First-principles data

rhombohedral InSbTe3 (No. 160) | r2SCAN+rVV10 | static dielectric constant ε0: 72
orthorhombic ScSbTe3 (No. 62) | r2SCAN+rVV10 | static dielectric constant ε0: 27
palmierite-type V2Ba3O8 | r²SCAN | static dielectric constant ε0: 19; vs measured: static permittivity 11 (ceramic, at microwave frequency)
cubic HgMg3Te4 (No. 215) | r2SCAN+rVV10 | static dielectric constant ε0: 10